formula, space group, case, method, result
Pd6CuSb2, C2/m, recoil-free γ-ray resonance absorption by antimony-121, r2SCAN, chemical isomer shift of antimony with respect to InSb 1.83 mm/s; e²qQ for Sb -2.13 mm/s; electric field gradient V_zz at Sb 4.85 ×10²¹ V/m²; EFG asymmetry (Sb) 0.48
Ba3SrAl8, R3m, -, r2SCAN, Fermi-level density of states 0.49 per eV per atom
Mg8PbBi6, R-3, -, r2SCAN+rVV10, "calculated direct gap E_g,dir with spin-orbit coupling included 0.31 eV"
La4CSe2S, P2/m, -, r2SCAN+rVV10, Fermi-level density of states 0.34 per eV per atom
CaRu2Ga3, P6/mmm, -, r2SCAN, net spin moment 0.0 μB per atom
RbTaOCl4, C2, -, HSE06, calculated energy gap 4.2 eV
MgSc2Hf3N6, C2/m, -, r2SCAN, real relative permittivity (n² − k²) at 633 nm -1.5; imaginary part of the dielectric constant at a wavelength of 633 nm 0.93
K2Cu2IrO6, R-3m, -, r2SCAN+U, "CIELAB lightness L* 66; CIELAB a* (+ red, − green) 1; yellowness (b*) 0.00; colour coordinate C* (CIELAB) 1"
RaBi2O6, P-31m, -, r2SCAN, bulk modulus 75 GPa
NdPt, Pnma, -, r2SCAN, absorption cross section per unit volume of a small sphere in water from 400 to 700 nm 14 μm²/μm³; absorption cross section per unit volume of a small sphere in water from 700 to 1350 nm 7.8 μm²/μm³
CsCl-type TmTl, -, -, r2SCAN, number of electrons in occupied 5d states per Tm atom 2.0; occupied Tm 5d band center relative to the Fermi level -2.37 eV; number of electrons in occupied 6s states per Tl atom 1.3; occupied Tl 6s band center relative to the Fermi level -7.17 eV; number of electrons in occupied 6p states per Tl atom 2.2; occupied Tl 6p band center relative to the Fermi level -2.39 eV
Ca2Zn3InGa4, P-4m2, -, r2SCAN, bulk modulus 63 GPa
Na2Ni(AsO4)(CO3), P21/m, -, r2SCAN+U, conduction-band effective mass 5.20 m_e
BaRh3Si6, Cmcm, -, r2SCAN, ω_p 2.56 eV; root-mean-square Fermi velocity 3.79 ×10⁵ m/s; λ × ρ_0 33.0 ×10⁻¹⁶ Ω m²; min. plasma freq. 1.32 eV; maximum plasma frequency 3.61 eV; ρλ product along the best axis 17.2 ×10⁻¹⁶ Ω m²
CuSb3(PO4)6, R3, recoil-free γ-ray resonance absorption by antimony-121, r2SCAN, average Mössbauer isomer shift (IS) referenced to InSb 10.02 mm/s
C7H14CdN2O11P2, P-1, -, r2SCAN+rVV10 shifted to the HSE06 gap, refractive index at 589 nm for light polarized at 39° to a 1.59; refractive index n at 28° from [010] (λ = 589 nm) 1.81; refractive index at 47° from [001] at a wavelength of 589 nm 1.87
KAg3Mg4F12, Im-3, -, r2SCAN, number of electrons in occupied 3p states per K atom 6.0; band center ε_3p − E_VBM of occupied K states -11.32 eV; number of electrons in occupied 4d states per Ag atom 10; band center ε_4d − E_VBM of occupied Ag states -0.69 eV; number of electrons in occupied 2p states per F atom 5.8; band center ε_2p − E_VBM of occupied F states -3.64 eV
Zr2Rh5As, Pbam, -, r2SCAN, solar absorptance α_s (opaque) 44 %; daylight transmission at 10 nm thickness 15 %; hyperbolic bandwidth 0.00 eV; average interband dielectric loss factor ε″ over the 800–2500 nm band 37
BiAsTe3, P21/m, -, r2SCAN+rVV10, mean Bi Bader volume 27.1 Å^3; mean As Bader volume 20.5 Å^3; mean Te Bader volume 38.9 Å^3
ScCu2Si3, C2/m, -, r2SCAN, volume per atom 15 Å³/atom
Rb3NaPa2Te6, C2/m, -, r2SCAN+rVV10, volume per atom 38 Å³/atom
Sc4BiSb2Se, P2/m, -, r2SCAN, resistivity–mean free path product along the worst axis 26.3 ×10⁻¹⁶ Ω m²
Na(O2)F2, P-1, -, r2SCAN+rVV10 shifted to the HSE06 gap, n(0) 2.20; electronic part of the relative permittivity (ε_el) 4.84; optical anisotropy Δn in the long-wavelength limit 1.723; Δn(589 nm) 4.359; direct absorption onset at α = 1 μm⁻¹ 2.00 eV; calculated excess of the optical onset over the energy gap 0.02 eV
FrAuS, Cmcm, -, r2SCAN+rVV10 shifted to the HSE06 gap, refractive index n_a at 589 nm 2.03; index of refraction along b at a wavelength of 589 nm 2.29; refractive index at 589 nm for light polarized along c 2.44